When Sc on Si's site next to a vacancy of C in 4H-SiC in P63mc (on the hexagonal site of C and the quasi-cubic site of Si, net spin 0 μB at charge -1 and 1 μB at charge -2) is calculated with HISS (remark: the spin is unsure; a lower electronic state was found; such barriers missed their lab check, and real ones can be far lower), the classical capture barrier from the configuration-coordinate curves (electron capture at charge -1) is 0.01 eV and the Marcus capture barrier (electron capture at charge -1) is 0.01 eV. When the gas-phase formation of SiH(CH3)3 and Al(CH3)2Cl from SiHCl(CH3)2 and Al(CH3)3 via ligand exchange is calculated with transition-state theory with Eckart tunneling on r²SCAN-D4//ωB97X-D3(BJ) (remark: not checked against measurements), the log10 of the rate constant in cm³ molecule⁻¹ s⁻¹ (100 °C, high-pressure limit) is -25.9, the log10 of the rate constant in cm³ molecule⁻¹ s⁻¹ (200 °C, high-pressure limit) is -23.6, the log10 of the rate constant in cm³ molecule⁻¹ s⁻¹ (300 °C, high-pressure limit) is -22.1 and the log10 of the rate constant in cm³ molecule⁻¹ s⁻¹ (400 °C, high-pressure limit) is -21.0. We ran r²SCAN on HSE06 geometries on the S_O–Sr_Hf pair in monoclinic HfO2 (charge +1, spin 1/2, on the O site with 3 Hf at a mean 2.08 Å, about C1 symmetry, nucleus: O with 1 S at 1.66 Å, 2 Hf at 2.19 to 2.25 Å and 1 Sr at 2.46 Å, 1.66 Å from the atom with the most spin) (remark: this charge is never the stable one; in a test radical the isotropic part was over 25% off the all-electron value) and found that its isotropic ¹⁷O hyperfine coupling a is -32.3 MHz and its axial ¹⁷O hyperfine coupling b (A∥ = a + 2b) is -24.6 MHz. When the gas-phase ion-pair formation e⁻ + Si(OMe)3(dmp) → Si(OMe)3⁻ + dmp⁺ (rearranged) + e⁻ (dmp: 3-dimethylaminopropyl) is calculated with B2GP-PLYP-D3(BJ)//ωB97X-D3(BJ) (remark: not checked against measurements), the thermochemical threshold energy at 0 K is 7.57 eV.